Pt_Ti at the C54-TiSi$_2$(010)/Si(001) interface, impurity sheet density 1.35×10¹⁴ cm⁻² | DFT-r2SCAN (remark: another sort of site lies lower; the contact is strongly strained; an idealized interface; this method failed its lab check) | relative energy when substituting for Si in the bulk-like region of Si (main interface site = 0): 1.72 eV | relative energy when substituting for Si in the first Si atomic layer (main interface site = 0): -1.68 eV | substitutional site energy on the Ti site in the first atomic layer of C54-TiSi$_2$, relative to the main interface site: 0.35 eV | energy change on moving the impurity from the main interface site to a substitutional Ti site in the second atomic plane of C54-TiSi$_2$: 0.00 eV | impurity energy on the titanium sublattice deep inside the C54-TiSi$_2$ layer, measured from the main interface site: 0.97 eV
NiSi$_2$(001)/Si(001) interface with Ti substituted for Ni, impurity sheet density 1.69×10¹⁴ cm⁻² | DFT-HSE06 (remark: another sort of site lies lower; an idealized interface; the same calculation in r2SCAN failed its lab check) | total energy with the impurity replacing Ni in the first atomic layer of NiSi$_2$ minus that with it at the main interface site: 0.00 eV | substitutional impurity energy on the silicon site in the second atomic plane of NiSi$_2$, referenced to the principal interface site: -1.38 eV | E(Ni site, bulk NiSi$_2$) − E(main interface site): -0.18 eV
P-doped TiSi(101)/Si(001) interface (P on Si site), impurity sheet density 1.69×10¹⁴ cm⁻² | DFT-r2SCAN (remark: an idealized interface; this method failed its lab check) | substitutional impurity energy on the silicon site in the second atomic plane of TiSi, referenced to the principal interface site: 0.00 eV | E(Si site, bulk TiSi) − E(main interface site): -0.02 eV
Al-doped TiSi(010)/Si(110) interface (Al on Si site), impurity sheet density 1.59×10¹⁴ cm⁻² | DFT-r2SCAN (remark: the contact is strongly strained; an idealized interface; this method failed its lab check) | relative energy when substituting for Si in the bulk-like region of Si (main interface site = 0): 1.38 eV | energy on the substitutional site in the fifth atomic layer of Si relative to the main interface site: 1.24 eV | E(Si site, 3rd atomic layer of Si) − E(main interface site): 1.00 eV | relative energy when substituting for Si in the first Si atomic layer (main interface site = 0): 0.00 eV | total energy with the impurity replacing Si in the first atomic layer of TiSi minus that with it at the main interface site: 0.22 eV | E(Si site, bulk TiSi) − E(main interface site): 1.34 eV
Sn-doped NiSi(212)/Si(001) interface (Sn on Si site), impurity sheet density 1.69×10¹⁴ cm⁻² | DFT-r2SCAN (remark: the contact is strongly strained; an idealized interface; this method failed its lab check) | relative energy when substituting for Si in the bulk-like region of Si (main interface site = 0): 0.52 eV | E(Si site, 7th Si atomic layer) − E(main interface site): 0.50 eV | E(Si site, 3rd atomic layer of Si) − E(main interface site): 0.19 eV | E(Si site, 2nd atomic layer of Si) − E(main interface site): 0.07 eV | relative energy when substituting for Si in the first Si atomic layer (main interface site = 0): 0.00 eV | E(Si site, bulk NiSi) − E(main interface site): 0.99 eV
Cl as an interstitial at the interface of NiSi(001) on Si(001), 1.12×10¹⁴ per cm² | DFT-HSE06 (remark: another sort of site lies lower; the contact is strongly strained; an idealized interface; the same calculation in r2SCAN failed its lab check) | ΔE (interstitial in Si bulk minus main interface site): 2.90 eV | E(interstitial at interface) − E(main interface site): 0.00 eV | E(interstitial in NiSi bulk) − E(main interface site): 5.09 eV
Co impurity at the Mo site of the MoSi$_2$(110)/Si(111) heterointerface, impurity sheet density 1.95×10¹⁴ cm⁻² | DFT-HSE06 (remark: the contact is strongly strained; an idealized interface; the same calculation in r2SCAN failed its lab check) | substitutional impurity energy on the molybdenum site in the second atomic plane of MoSi$_2$, referenced to the principal interface site: 0.00 eV
Sb-doped NiSi(212)/Si(001) interface (Sb on Si site), impurity sheet density 1.69×10¹⁴ cm⁻² | DFT-r2SCAN (remark: the contact is strongly strained; a lone dopant may differ; an idealized interface; this method failed its lab check) | relative energy when substituting for Si in the bulk-like region of Si (main interface site = 0): 0.94 eV | E(Si site, 7th Si atomic layer) − E(main interface site): 0.81 eV | E(Si site, 3rd atomic layer of Si) − E(main interface site): 0.25 eV | E(Si site, 2nd atomic layer of Si) − E(main interface site): 0.11 eV | relative energy when substituting for Si in the first Si atomic layer (main interface site = 0): 0.00 eV | E(Si site, bulk NiSi) − E(main interface site): 1.24 eV
La substituting for Ge or Si at the SiO$_2$/Si$_{0.75}$Ge$_{0.25}$(001) interface, impurity sheet density 1.66×10¹⁴ cm⁻² | DFT-r2SCAN (remark: energies inside the insulator are largely the cost of charging the slab; a lone dopant may differ; an idealized interface; this method failed its lab check) | E(Si site, bulk SiO$_2$) − E(main interface site): 1.83 eV
fluorine at an interfacial interstitial position in the TiSi(001)/Si(111) contact, impurity sheet density 1.95×10¹⁴ cm⁻² | DFT-HSE06 (remark: another sort of site lies lower; the contact is strongly strained; an idealized interface; the same calculation in r2SCAN failed its lab check) | ΔE (interstitial in Si bulk minus main interface site): 0.77 eV | E(interstitial at interface) − E(main interface site): 0.00 eV | total energy with the impurity replacing Si in the first atomic layer of TiSi minus that with it at the main interface site: -0.03 eV | E(interstitial in TiSi bulk) − E(main interface site): 1.15 eV
magnesium substituted for germanium or silicon at the interface of Ge grown on Si(111), impurity sheet density 1.95×10¹⁴ cm⁻² | DFT-HSE06 | relative energy when substituting for Si in the bulk-like region of Si (main interface site = 0): 0.96 eV | E(Ge site, 2nd atomic layer of Ge) − E(main interface site): 0.00 eV | relative energy when substituting for Ge in the bulk-like region of Ge (main interface site = 0): -0.07 eV
Pt impurity at the Ni site of the NiGe(010)/Ge(001) heterointerface, impurity sheet density 1.55×10¹⁴ cm⁻² | DFT-r2SCAN (remark: an idealized interface; this method failed its lab check) | relative energy when substituting for Ge in the bulk-like region of Ge (main interface site = 0): 1.52 eV | substitutional impurity energy on the nickel site in the second atomic plane of NiGe, referenced to the principal interface site: 0.00 eV | ΔE vs. main interface site (Ni site, 3rd atomic layer of NiGe): 0.32 eV | E(Ni site, bulk NiGe) − E(main interface site): 0.31 eV
Cu in an interfacial interstitial site of the Ge-on-Si(001) heterostructure, impurity sheet density 1.69×10¹⁴ cm⁻² | DFT-HSE06 (remark: another sort of site lies lower) | ΔE (interstitial in Si bulk minus main interface site): -0.03 eV | E(interstitial at interface) − E(main interface site): 0.00 eV | E(Ge site, 2nd atomic layer of Ge) − E(main interface site): -0.16 eV | ΔE (interstitial in Ge bulk minus main interface site): 0.38 eV
Hf substituting for Ge or Si at the SiO$_2$/Si$_{0.75}$Ge$_{0.25}$(001) interface, impurity sheet density 1.66×10¹⁴ cm⁻² | DFT-HSE06 (remark: energies inside the oxide are probably several eV too high; a lone dopant may differ; an idealized interface; this method failed its lab check) | E(Si site, bulk Si$_{0.75}$Ge$_{0.25}$) − E(main interface site): 3.61 eV | ΔE$_{site}$ (Si-substitutional, at interface, main interface site = 0): 0.00 eV | E(Si site, bulk SiO$_2$) − E(main interface site): -0.03 eV
C in place of Si at the interface of NiSi2(110) on Si(110), 1.59×10¹⁴ per cm² | DFT-r2SCAN (remark: another sort of site lies lower; an idealized interface; this method failed its lab check) | E(interstitial in NiSi$_2$ bulk) − E(main interface site): 2.07 eV | E(Si site, bulk NiSi$_2$) − E(main interface site): 2.79 eV
As replacing Ge or Si at the interface between Si$_{0.5}$Ge$_{0.5}$ and the Si(110) substrate, impurity sheet density 1.19×10¹⁴ cm⁻² | DFT-r2SCAN (remark: the alloy is an ordered stand-in) | relative energy when substituting for Si in the bulk-like region of Si (main interface site = 0): -0.01 eV | energy on the substitutional site in the fifth atomic layer of Si relative to the main interface site: 0.00 eV | E(Si site, 3rd atomic layer of Si) − E(main interface site): 0.01 eV | E(Si site, 2nd atomic layer of Si) − E(main interface site): 0.00 eV | relative energy when substituting for Si in the first Si atomic layer (main interface site = 0): 0.02 eV | E(Ge site, bulk Si$_{0.5}$Ge$_{0.5}$) − E(main interface site): 0.02 eV
Mn substituting for Al or Ga at the AlN/GaN(0001) interface, impurity sheet density 2.85×10¹⁴ cm⁻² | DFT-r2SCAN (remark: a nearly equal site gives another shift) | E(Ga site, bulk GaN) − E(main interface site): 0.03 eV | E(Ga site, 5th atomic layer of GaN) − E(main interface site): 0.03 eV | ΔE vs. main interface site (Ga site, 3rd atomic layer of GaN): 0.02 eV | total energy with the impurity replacing Ga in the first atomic layer of GaN minus that with it at the main interface site: 0.01 eV | substitutional impurity energy on the aluminum site in the second atomic plane of AlN, referenced to the principal interface site: 0.00 eV | E(Al site, bulk AlN) − E(main interface site): -0.03 eV
gallium impurity on the Si site at an abrupt Si(110)/SiO$_2$ interface, impurity sheet density 1.59×10¹⁴ cm⁻² | DFT-r2SCAN (remark: energies inside the insulator are largely the cost of charging the slab; an idealized interface; this method failed its lab check) | relative energy when substituting for Si in the bulk-like region of Si (main interface site = 0): 0.06 eV | energy on the substitutional site in the fifth atomic layer of Si relative to the main interface site: 0.05 eV | E(Si site, 3rd atomic layer of Si) − E(main interface site): 0.00 eV | E(Si site, 2nd atomic layer of Si) − E(main interface site): 0.04 eV | relative energy when substituting for Si in the first Si atomic layer (main interface site = 0): 0.34 eV | E(Si site, bulk SiO$_2$) − E(main interface site): 4.52 eV
NiGe(001)/Ge(001) interface with interstitial Cl, impurity sheet density 1.03×10¹⁴ cm⁻² | DFT-r2SCAN (remark: another sort of site lies lower; the contact is strongly strained; an idealized interface; this method failed its lab check) | ΔE (interstitial in Ge bulk minus main interface site): 2.48 eV | E(interstitial at interface) − E(main interface site): 0.00 eV | relative energy when substituting for Ge in the first Ge atomic layer (main interface site = 0): -0.07 eV | E(interstitial in NiGe bulk) − E(main interface site): 3.44 eV | E(Ge site, bulk NiGe) − E(main interface site): 1.98 eV
sulfur substituted for germanium or silicon at the interface of Ge grown on Si(001), impurity sheet density 1.69×10¹⁴ cm⁻² | DFT-r2SCAN | relative energy when substituting for Si in the bulk-like region of Si (main interface site = 0): -0.01 eV | energy at the substitutional site in the sixth Si atomic layer relative to the main interface site: -0.01 eV | E(Si site, 3rd atomic layer of Si) − E(main interface site): 0.00 eV | E(Si site, 2nd atomic layer of Si) − E(main interface site): 0.09 eV | E(Ge site, 2nd atomic layer of Ge) − E(main interface site): 0.08 eV | relative energy when substituting for Ge in the bulk-like region of Ge (main interface site = 0): 0.09 eV
P substituting for Ge at the NiGe(001)/Ge(001) interface, impurity sheet density 1.03×10¹⁴ cm⁻² | DFT-HSE06 (remark: the contact is strongly strained; an idealized interface; the same calculation in r2SCAN failed its lab check) | relative energy when substituting for Ge in the bulk-like region of Ge (main interface site = 0): 1.03 eV | E(Ge site, 3rd atomic layer of Ge) − E(main interface site): 0.14 eV | ΔE vs. main interface site (Ge site, 3rd atomic layer of NiGe): -0.03 eV | energy at the Ge site in the sixth atomic layer of NiGe relative to the main interface site: 0.00 eV | E(Ge site, bulk NiGe) − E(main interface site): 0.29 eV
N-doped NiSi(212)/Si(001) interface (N on Si site), impurity sheet density 1.69×10¹⁴ cm⁻² | DFT-r2SCAN (remark: another sort of site lies lower; the contact is strongly strained; an idealized interface; this method failed its lab check) | relative energy when substituting for Si in the first Si atomic layer (main interface site = 0): 0.42 eV | E(Si site, bulk NiSi) − E(main interface site): 2.90 eV | E(Ni site, bulk NiSi) − E(main interface site): 0.48 eV
NiSi(001)/Si(001) interface with interstitial O, impurity sheet density 1.12×10¹⁴ cm⁻² | DFT-HSE06 (remark: another sort of site lies lower; the contact is strongly strained; an idealized interface; the same calculation in r2SCAN failed its lab check) | ΔE (interstitial in Si bulk minus main interface site): 0.92 eV | E(interstitial at interface) − E(main interface site): 0.00 eV | E(interstitial in NiSi bulk) − E(main interface site): 3.09 eV
interstitial Cu at the In$_{0.5}$Ga$_{0.5}$P/GaAs(001) interface, impurity sheet density 1.56×10¹⁴ cm⁻² | DFT-HSE06 | E(interstitial in GaAs bulk) − E(main interface site): 0.08 eV | E(interstitial at interface) − E(main interface site): -0.04 eV | E(interstitial in In$_{0.5}$Ga$_{0.5}$P bulk) − E(main interface site): -0.07 eV
C-doped Ti$_5$Si$_3$(0001)/Si(111) interface (C on Si site), impurity sheet density 1.95×10¹⁴ cm⁻² | DFT-HSE06 (remark: another sort of site lies lower; the contact is strongly strained; a lone dopant may differ; an idealized interface; the same calculation in r2SCAN failed its lab check) | relative energy when substituting for Si in the bulk-like region of Si (main interface site = 0): 2.69 eV | E(Si site, 3rd atomic layer of Si) − E(main interface site): 2.45 eV | substitutional impurity energy on the silicon site in the second atomic plane of Ti$_5$Si$_3$, referenced to the principal interface site: 0.00 eV | E(interstitial at interface) − E(main interface site): -0.96 eV | E(Si site, bulk Ti$_5$Si$_3$) − E(main interface site): 3.63 eV
Bi substituting for As at the In$_{0.25}$Ga$_{0.75}$As/GaAs(001) heterointerface, impurity sheet density 1.56×10¹⁴ cm⁻² | DFT-HSE06 | E(As site, bulk GaAs) − E(main interface site): 0.01 eV | energy to move the impurity from the main interface site to the As site in the fourth atomic layer of GaAs: 0.00 eV | substitutional impurity energy on the arsenic site in the second atomic plane of GaAs, referenced to the principal interface site: 0.00 eV | E(As site, bulk In$_{0.25}$Ga$_{0.75}$As) − E(main interface site): 0.02 eV
F in an interfacial interstitial site of the Si$_{0.75}$Ge$_{0.25}$/Si(001) heterostructure, impurity sheet density 1.69×10¹⁴ cm⁻² | DFT-HSE06 (remark: the alloy is an ordered stand-in) | ΔE (interstitial in Si bulk minus main interface site): 0.04 eV | E(interstitial at interface) − E(main interface site): 0.00 eV | E(interstitial in Si$_{0.75}$Ge$_{0.25}$ bulk) − E(main interface site): 0.00 eV
N in place of Ge at the interface of Al(001) on Ge(001), 1.55×10¹⁴ per cm² | DFT-r2SCAN (remark: another sort of site lies lower; an idealized interface; this method failed its lab check) | relative energy when substituting for Ge in the bulk-like region of Ge (main interface site = 0): 2.79 eV | energy at the substitutional site in the sixth Ge atomic layer relative to the main interface site: 2.71 eV | E(Ge site, 3rd atomic layer of Ge) − E(main interface site): 2.29 eV | relative energy when substituting for Ge in the first Ge atomic layer (main interface site = 0): 0.00 eV | E(interstitial at interface) − E(main interface site): -0.82 eV | ΔE (interstitial in Al bulk minus main interface site): -0.61 eV
N in place of Si at the interface of NiSi2(110) on Si(110), 1.59×10¹⁴ per cm² | DFT-HSE06 (remark: another sort of site lies lower; a lone dopant may differ; an idealized interface; the same calculation in r2SCAN failed its lab check) | relative energy when substituting for Si in the first Si atomic layer (main interface site = 0): 0.00 eV | E(interstitial at interface) − E(main interface site): -1.24 eV | E(Si site, bulk NiSi$_2$) − E(main interface site): 1.26 eV
Al in place of Ge or Si at the interface of Si on Si0.75Ge0.25(001), 1.66×10¹⁴ per cm² | DFT-r2SCAN (remark: the alloy is an ordered stand-in) | total energy with the impurity replacing Si in the first atomic layer of Si$_{0.75}$Ge$_{0.25}$ minus that with it at the main interface site: 0.04 eV | relative energy when substituting for Si in the bulk-like region of Si (main interface site = 0): 0.17 eV
C in place of As or P at the interface of In0.5Ga0.5As on InP(001), 1.43×10¹⁴ per cm² | DFT-r2SCAN | E(P site, bulk InP) − E(main interface site): 0.22 eV | energy at the P site in the sixth atomic layer of InP relative to the main interface site: 0.20 eV | energy to move the impurity from the main interface site to the P site in the fourth atomic layer of InP: 0.16 eV | substitutional impurity energy on the phosphorus site in the second atomic plane of InP, referenced to the principal interface site: 0.10 eV | total energy with the impurity replacing As in the first atomic layer of In$_{0.5}$Ga$_{0.5}$As minus that with it at the main interface site: 0.00 eV | E(As site, bulk In$_{0.5}$Ga$_{0.5}$As) − E(main interface site): -0.08 eV
Sn_Ga substitutional defect at the interface between Pd(001) and GaAs(001), impurity sheet density 1.56×10¹⁴ cm⁻² | DFT-HSE06 (remark: a lone dopant may differ; an idealized interface; the same calculation in r2SCAN failed its lab check on Si and Ge) | E(Ga site, bulk GaAs) − E(main interface site): 1.34 eV | ΔE vs. main interface site (Ga site, 3rd atomic layer of GaAs): 0.39 eV | total energy with the impurity replacing Ga in the first atomic layer of GaAs minus that with it at the main interface site: 0.00 eV